First-principles data

compound & space group & case & functional & remark & result & observed \\
\hline
tetragonal V$_{2}$Pt$_{9}$Ga & #123 & - & MS1 & - & density of states within about 0.4 eV of the Fermi level 0.611 states/eV per atom; spin polarisation near the Fermi level 32.32 %; largest spin moment on one atom 1.340 μB & - \\
rhombohedral tin disulfide & #166 & - & r²SCAN+rVV10 & - & computed widest gap near the Fermi level 1.681 eV; computed gap between filled and empty levels 1.681 eV & SnS2 (hexagonal, P-3m1): band gap = 2.3 eV \\
monoclinic PdF$_{5}$ & #15 & neutral interstitial F, 36-atom simulation cell, Pd-rich chemical potentials & r²SCAN+D3(BJ) & - & formation energy 1.92 eV & - \\
tetragonal Co$_{2}$Al$_{3}$ & #139 & - & mBEEF & - & density of states within about 0.4 eV of the Fermi level 0.265 states/eV per atom; spin polarisation near the Fermi level 46.29 %; largest spin moment on one atom 0.751 μB & - \\
HfTe5 & Cmcm & W substituting for Hf, 1 in 6 & CAM-B3LYP & - & largest spin moment on one atom 0.100 μB & - \\
hexagonal Zr$_{5}$Ge$_{3}$ & #193 & Sr incorporated on the Zr sublattice (8-fold site), 1 out of 20 & DFT (r2SCAN) & - & density of states within about 0.4 eV of the Fermi level 0.522 states/eV per atom & - \\
PtS2O8 & C2/m & V substituting for Pt, 1 in 4 & RS-DDH & - & net spin moment of the cell 1 μB; largest spin moment on one atom 1.034 μB & - \\
orthorhombic W$_{6}$Mo & #69 & (010) surface, 8.9 Å slab & DFT (PBEsol) & doubtful & density of states within about 0.2 eV of the Fermi level 0.801 states/eV per atom & - \\
monoclinic Cd$_{5}$ZnS$_{5}$Te & #8 & Cl incorporated on the S sublattice (site 3 of 5), 1 out of 15 & BLYP & - & computed widest gap near the Fermi level 0.380 eV; computed gap between filled and empty levels 0.000 eV & - \\
Y2NiZn & P4/mmm & (110) surface, 12.1 Å film & HISS & - & density of states within about 0.2 eV of the Fermi level 0.555 states/eV per atom & - \\
trigonal LaPtI & #164 & isolated sheet, 1L & HSE06+D3 & - & mean distance to the nearest neighbour 2.991 Å; height between the outermost atoms 8.249 Å; lattice constant a 4.392 Å & - \\
orthorhombic HfPd$_{8}$Al$_{2}$ & #71 & (001) surface, 12.2 Å slab & HISS & - & computed band gap 0.00 eV & - \\
monoclinic Ta$_{2}$WMo$_{2}$Si$_{3}$ & #15 & Ti incorporated on the Ta sublattice, 1 out of 8 & HSE03 & - & density of states within about 0.4 eV of the Fermi level 0.402 states/eV per atom & - \\
ferroelectric lithium tantalate & - & Ca incorporated on the Li sublattice, 1 out of 8 & hybrid DFT (HSE06) & - & computed gap between filled and empty levels 0.000 eV & - \\
FeCo2Ga & Fm-3m & Zn substituting for Co, 12.5% Zn & DFT (PBEsol) & - & lattice constant a 5.679 Å; mean distance from the doped site to its 8 nearest neighbours 2.498 Å; change in volume per atom 2.285 % & - \\
orthorhombic Hf$_{2}$WTiO$_{8}$ & #44 & - & DFT (r2SCAN) & - & volume 11.8 Å³ per atom & - \\
orthorhombic TiW$_{3}$ & #71 & (010) surface, 8.9 Å slab & DFT (PBEsol) & - & work function 4.80 eV & - \\
monoclinic Co$_{2}$PdSe$_{4}$ & #12 & - & hybrid DFT (HSE06) & - & formation energy -0.35 eV per atom & - \\
tetragonal ScFeAl$_{5}$ & #123 & neutral Sc-on-Al antisite (12-fold site), supercell size: 28 atoms, reference: pure elements & DFT (LDA) & doubtful: it includes the strain energy of another functional's geometry & formation energy 1.00 eV & - \\
tetragonal Ag$_{12}$AlSn$_{3}$ & #123 & - & DFT (r2SCAN) & doubtful: the k-mesh, or the interpolation on it, may be too coarse & lattice constant a 4.181 Å; lattice constant c 16.73 Å & - \\
cubic TaHg$_{3}$ & #221 & Pb incorporated on the Hg sublattice, dopant: Pb, 8.33% & DFT (r2SCAN) & - & lattice constant a 4.328 Å; mean distance from the doped site to its 12 nearest neighbours 3.090 Å; change in volume per atom 1.584 % & - \\
orthorhombic ordered Cd$_{0.6}$Zn$_{0.4}$S$_{0.6}$Se$_{0.4}$ & #44 & (100) surface, 8.1 Å slab & DFT (PBEsol) & - & ionization potential 5.72 eV & - \\
φ-AgIn$_{2}$ & - & Ni incorporated on the In sublattice, 1 out of 16 & hybrid DFT (HSE06) & - & substitution energy 0.60 eV & - \\
tetragonal Y$_{4}$P$_{3}$Se & #139 & - & hybrid DFT (HSE06) & - & density of states within about 0.4 eV of the Fermi level 0.197 states/eV per atom & - \\
cubic CuSnSb & #216 & (110) surface, 9.1 Å slab & DFT (r2SCAN) & - & mean distance to the nearest neighbour 2.696 Å; distance between the film's outermost nuclei 7.078 Å; shortest distance between two atoms 2.603 Å & - \\
H3OBr & - & neutral Br vacancy in a sheet, 35-atom cell & DFT (r2SCAN) & doubtful & electron affinity 2.78 eV & - \\
15R-zinc sulfide & #160 & (11$\bar{2}$0) surface, 5.7 Å slab & DFT (PBEsol) & - & surface energy 0.54 J/m² & - \\
monoclinic ordered Rb$_{0.5}$K$_{1.5}$AuP & #6 & neutral Au-on-K antisite (site 3 of 3), supercell size: 32 atoms, reference: pure elements & r²SCAN+D3(BJ) & - & formation energy 1.47 eV & - \\
monoclinic TaW$_{2}$MoS$_{8}$ & #8 & - & DFT (r2SCAN) & - & density of states within about 0.4 eV of the Fermi level 0.232 states/eV per atom & - \\
rhombohedral NdTlS$_{2}$ & #166 & - & HISS & - & computed band gap 2.49 eV & - \\
MgSO4 & I41/amd & (100) surface, 9.9 Å film & DFT (LDA) & - & electron affinity 2.58 eV & - \\
tetragonal RuCu$_{4}$Al$_{10}$ & #139 & Cd incorporated on the Al sublattice (site 1 of 3), 1 out of 20 & vdW-DF2 & - & density of states within about 0.4 eV of the Fermi level 0.374 states/eV per atom & - \\